Computed values

When a carbon atom occupying a silicon lattice site in ZrSi2 in Cmcm (the 4c Si site whose nearest neighbor is Si at 2.60 Å) is calculated with r2SCAN + defect scattering theory (remark: not checked against measurements), the residual resistivity in the dilute limit (averaged over directions) is 33.2 μΩ cm per at.%, the residual resistivity in the dilute limit (along a) is 18.0 μΩ cm per at.%, the residual resistivity in the dilute limit (along b) is 71.0 μΩ cm per at.% and the residual resistivity in the dilute limit (along c) is 10.6 μΩ cm per at.%.
When gaseous cyclohexene is calculated with binary-encounter-Bethe (BEB) theory on Hartree-Fock orbitals with an ωB97M-V threshold (remark: not checked against measurements), the electron energy at the peak of the ionization cross section is 74 eV.
When SiF3I(ads) → SiF3(ads) + I(ads) on hexagonal MoSi2(10-11) (Si termination) is calculated with harmonic transition-state theory on RPBE//rev-vdW-DF2 (remark: the reactant is unbound in this method, so this means little), the log10 of the forward rate constant in s⁻¹ (200 °C) is 6.1, the log10 of the forward rate constant in s⁻¹ (300 °C) is 7.1 and the log10 of the forward rate constant in s⁻¹ (400 °C) is 7.9.
We ran RPBE on rescaled r2SCAN geometries on a freestanding 4.97-nm-thick (0001)-oriented thin film of WC in P-6m2 (35 atomic layers, both faces W-terminated) (remark: not checked against measurements) and found that its excess energy over the bulk crystal (0 K, surplus atoms referred to W metal) is 0.083 eV/atom and its excess energy per nominal surface area (0 K, surplus atoms referred to W metal) is 3.13 J/m².